Computed values

NiB2VO6 (R-3), Au substituting for Ni, 1 in 4 / HSE12s (remark: not the ground state) / net spin moment of the cell: 9 μB / largest spin moment on one atom: 1.818 μB
Li5PbNb2O8 (P2), close pair / PBEsol (remark: doubtful: the moment doesn't fit the electron count, so bands are partly filled on this k-mesh) / net spin moment of the cell: 0.665 μB / largest spin moment on one atom: 0.058 μB
La3Fe5O12 (Ia-3d), strontium-on-lanthanum substitution (SrLa), 1 in 12 / r²SCAN+rVV10 / net spin moment of the cell: 99 μB / largest spin moment on one atom: 4.117 μB
ilmenite-type ZnTiO3 (R-3), Au substituting for Zn, 1 in 8 / r2SCAN / net spin moment of the cell: 1 μB / largest spin moment on one atom: 0.494 μB
Ag4CdGe2S7 (Cc), Br substituting for S (site 6 of 7), 1 in 14 / r2SCAN / net spin moment of the cell: 1 μB / largest spin moment on one atom: 0.208 μB
RaThN2 (P63/mmc), neutral N vacancy, 32-atom cell / PBEsol (remark: doubtful) / net spin moment of the cell: 0.325 μB / largest spin moment on one atom: 0.022 μB
Na2AgTlCl6 (R3), lead-on-thallium substitution (PbTl), 1 in 4 / PBEsol (remark: doubtful) / net spin moment of the cell: 0.208 μB / largest spin moment on one atom: 0.023 μB
Ba2SrCl6 (P-62m), sulfur-on-chlorine substitution (SCl) (12-fold site), 1 in 36 / PBEsol / net spin moment of the cell: 1 μB / largest spin moment on one atom: 0.708 μB
KIO2F2 (Pca21), Ir substituting for I, 1 in 4 / r²SCAN+D3(BJ)-ATM / net spin moment of the cell: 2 μB / largest spin moment on one atom: 0.776 μB
GeBrAt (P3m1), neutral vacant astatine site (VAt), 27-atom cell / r²SCAN+rVV10 (remark: doubtful: the moment doesn't fit the electron count, so bands are partly filled on this k-mesh) / net spin moment of the cell: 0.750 μB / largest spin moment on one atom: 0.089 μB
LiTiP2O7 (P21), As substituting for P (site 2 of 2), 1 in 8 / vdW-DF-C09 / net spin moment of the cell: 2 μB / largest spin moment on one atom: 0.876 μB
CsBeBr3 (C2/m), tellurium-on-bromine substitution (TeBr) (5-fold site), 1 in 24 / r2SCAN / net spin moment of the cell: 1 μB / largest spin moment on one atom: 0.375 μB
MnPbTeO6 (P312), fluorine-on-oxygen substitution (FO), 2.78% F / PBEsol (remark: not the ground state; doubtful: the moment doesn't fit the electron count, so bands are partly filled on this k-mesh) / net spin moment of the cell: 18.78 μB / largest spin moment on one atom: 3.146 μB
Ba2OsInO6 (Fm-3m), neutral antisite barium on the indium sublattice (BaIn), 40-atom cell / r2SCAN (remark: not the ground state) / net spin moment of the cell: 11 μB / largest spin moment on one atom: 1.580 μB
MgVO3 (Cmcm), iron-on-vanadium substitution (Fe_{V}), 1 in 8 / PBEsol / net spin moment of the cell: 11 μB / largest spin moment on one atom: 3.538 μB
CdZn3S2Se2 (Amm2), As substituting for S (next to 2 Cd and 2 Zn), 25% As / PBEsol+D3(BJ) (remark: doubtful) / net spin moment of the cell: 0.054 μB / largest spin moment on one atom: 0.024 μB
alpha-TeVO4 (P21/c), tantalum-on-vanadium substitution (Ta_{V}), 1 in 8 / BEEF-vdW / net spin moment of the cell: 8.001 μB / largest spin moment on one atom: 1.743 μB
CsNaPH (P3m1), Ge substituting for P, 16.7% Ge / TM / net spin moment of the cell: 1 μB / largest spin moment on one atom: 0.288 μB
Ba2LaRuO6 (P-1), radium-on-lanthanum substitution (RaLa), 1 in 4 / PBEsol (remark: not the ground state) / net spin moment of the cell: 11 μB
ScIn3Al4N8 (P3m1), cadmium-on-aluminum substitution (CdAl) (site 2 of 4), 25% Cd / PBEsol+SOC (remark: doubtful: the moment doesn't fit the electron count, so bands are partly filled on this k-mesh) / net spin moment of the cell: 0.740 μB / largest spin moment on one atom: 0.484 μB / largest orbital moment on one atom, in size: 0.006 μB
Mg2IrInO6 (R3), iron-on-iridium substitution (FeIr), 1 in 4 / r²SCAN+rVV10 (remark: not the ground state) / net spin moment of the cell: 9 μB / largest spin moment on one atom: 2.484 μB
KFeMo2O8 (P-3), neutral Mo vacancy, 36-atom cell / r2SCAN (remark: doubtful: two programs disagree under PBEsol) / net spin moment of the cell: 15 μB
Cu2HgSiSe4 (Pmn21), titanium-on-mercury substitution (TiHg), 1 in 4 / LDA / net spin moment of the cell: 1.925 μB / largest spin moment on one atom: 1.677 μB
GaAlBN3 (Cc), neutral vacant aluminum site (VAl), 36-atom cell / r²SCAN+rVV10 / net spin moment of the cell: 3 μB / largest spin moment on one atom: 0.542 μB
Rb5Co2O4 (P-1), iron-on-cobalt substitution (FeCo) (3-fold site), 1 in 8 / PBEsol / net spin moment of the cell: 21 μB / largest spin moment on one atom: 2.909 μB
HfBr2I2 (P-1), tellurium-on-iodine substitution (TeI), 1 in 12 / rVV10 / net spin moment of the cell: 1 μB / largest spin moment on one atom: 0.442 μB
RbK2IrH6 (Fm-3m), neutral H vacancy, 30-atom cell / LDA (remark: doubtful: the moment doesn't fit the electron count, so bands are partly filled on this k-mesh) / net spin moment of the cell: 0.870 μB / largest spin moment on one atom: 0.305 μB
Sr5Se4Te (I4/m), antimony-on-selenium substitution (SbSe), 1 in 16 / PBEsol / net spin moment of the cell: 1 μB / largest spin moment on one atom: 0.435 μB
CsKAgSb (P21/m), neutral vacant antimony site (VSb), 32-atom cell / BEEF-vdW (remark: doubtful) / net spin moment of the cell: 0.499 μB / largest spin moment on one atom: 0.013 μB
SrSiO3 (Pm-3m), La substituting for Sr, 1 in 8 / TASK (remark: doubtful) / net spin moment of the cell: 0.422 μB / largest spin moment on one atom: 0.038 μB
α-trizinc divanadate, calcium-on-vanadium substitution (Ca_{V}), 1 in 4 / PBEsol+U (remark: doubtful: the moment doesn't fit the electron count, so bands are partly filled on this k-mesh) / net spin moment of the cell: 2.5 μB / largest spin moment on one atom: 0.772 μB
tetragonal perovskite strontium hafnium oxide, yttrium-on-hafnium substitution (YHf), 1 in 6 / PBEsol / net spin moment of the cell: 1 μB